DFT results

Calculations on ZrW4Mo5 (No. 123) with GGA-PBEsol yield a volume of 16 Å³ per atom.
Calculations on the (0 1 0) MnP-type iridium monosilicide surface (8.1 Å thick film) with r²SCAN yield a density of states within about 0.2 eV of the Fermi level of 0.445 states/eV per atom.
Calculations on Ba2UCoO6 (Fm-3m) with GAM yield a largest spin moment on one atom of 2.584 μB.
With r²SCAN, we obtain for the (1 0 0) CaNiAgGe surface (No. 129) (7.9 Å thick film) a mean distance to the nearest neighbour of 2.560 Å, a distance between the film's outermost nuclei of 5.937 Å and a shortest distance between two atoms of 2.291 Å.
Calculations on Ir substituting for Mg in post-perovskite MgGeO3 (Cmcm) (1 in 6) with r²SCAN yield a lattice constant a of 2.811 Å, a lattice constant b of 9.527 Å, a lattice constant c of 7.064 Å, a mean distance from the doped site to its 8 nearest neighbours of 2.367 Å and a change in volume per atom of 3.964 %.
With mTASK, we obtain for the (0 1 0) YIr2B2 surface (No. 70) (4.6 Å thick film) a density of states within about 0.2 eV of the Fermi level of 0.562 states/eV per atom.
Calculations on the (100) surface of SrIrCoB2 (I-4m2) (3.7 Å film) with LDA (remark: doubtful) yield a work function of 4.9 eV.
With MACE-MPA-0 (machine-learned potential), we obtain for Mn4NiPd5Cu2 (No. 139) an elastic Debye temperature of 272.7 K.
Calculations on LaScCu3Ni (No. 156) with PET-OMat-S (machine-learned potential) yield a shear modulus (Hill average) of 16.60 GPa, a Young's modulus (Hill average) of 46.61 GPa, a highest zone-centre vibration of the computed cell of 210.6 cm⁻¹, an energy of mixing from LaScCu4 and LaScNi4 in the P6/mmm structure of -7.275 meV/atom, a Poisson's ratio (Hill average) of 0.404 and a longitudinal speed of sound in a polycrystal of 3.916 km/s.
With mBEEF, we obtain for D022 vanadium trialuminide (No. 139) a density of states within about 0.4 eV of the Fermi level of 0.257 states/eV per atom.
Calculations on a P_O center (next to 2 Al and 2 Mg) in magnesium aluminium oxide (MgAl2O4) (No. 63) (1 out of 40) with r²SCAN yield a substitution energy of 10.0 eV.
With HSE, we obtain for Eu substituting for Sr (6-fold site) in Sr2RuAgO6 (R3) (1 in 8) (remark: doubtful) a calculated widest gap near the Fermi level of 0.376 eV and a calculated gap between filled and empty levels of 0.000 eV.
With MACE-MPA-0 (machine-learned potential), we obtain for PdPtSi (P4/nmm) an elastic constant C44 of 9.57 GPa, a Poisson's ratio (Hill average) of 0.427, a longitudinal speed of sound in a polycrystal of 4.277 km/s, a transverse speed of sound in a polycrystal of 1.527 km/s and an elastic Debye temperature of 208.0 K.
Calculations on the (1 0 1) Hf2Au3 surface (No. 129) (10.2 Å thick film) with GGA-PBEsol yield a density of states within about 0.2 eV of the Fermi level of 0.643 states/eV per atom.
With HSE, we obtain for an Al_Cd center in Cu2CdO4 (No. 88) (1 out of 4) a calculated widest gap near the Fermi level of 1.555 eV and a calculated gap between filled and empty levels of 0.000 eV.
With GGA-PBEsol, we obtain for a Ga_Pt center (site 2 of 2) in Fe6Pt2PdNi (No. 99) (25% Ga-doped) a density of states within about 0.4 eV of the Fermi level of 0.946 states/eV per atom, a spin polarisation near the Fermi level of -35.18 %, a net spin moment of the cell of 33.86 μB and a largest spin moment on one atom of 2.817 μB.
With GGA-PBEsol, we obtain for Sc3GeS2 (No. 71) a density of states within about 0.2 eV of the Fermi level of 0.317 states/eV per atom, a shear modulus (Hill average) of 63.62 GPa, a Young's modulus (Hill average) of 156.6 GPa, a Poisson's ratio (Hill average) of 0.231, a longitudinal speed of sound in a polycrystal of 6.622 km/s and a transverse speed of sound in a polycrystal of 3.917 km/s.
With GGA-PBEsol, we obtain for a (010) film of CaNiAl (about 8 Å thick (on the ordered crystal's own axes), with Co for the outermost Ni) a work function of 3.2 eV.
With r²SCAN, we obtain for Ba3Sr (No. 63) a volume of 63 Å³ per atom.
Calculations on a Ba_Ca center in monoclinic CaGe2O5 (1 out of 4) with HSE yield a calculated widest gap near the Fermi level of 4.340 eV and a calculated gap between filled and empty levels of 4.340 eV.
With HSE, we obtain for LiCrCoIO6 (No. 146) a largest spin moment on one atom of 2.817 μB.
Calculations on a S_Se^× center in CaAl2S2Se2 (No. 66) (56-atom simulation cell) with HSE yield a mean outward shift of the defect site's first shell of neighbours of -0.046 Å and a largest shift of a host atom of 0.062 Å.
With HSE, we obtain for a neutral O vacancy (site 2 of 4) in HfVSi2O7 (C2) (33-atom cell) a largest shift of a host atom of 0.238 Å.
With LDA, we obtain for CaAgCu2Ni2 (No. 44) a density of states within about 0.4 eV of the Fermi level of 0.713 states/eV per atom.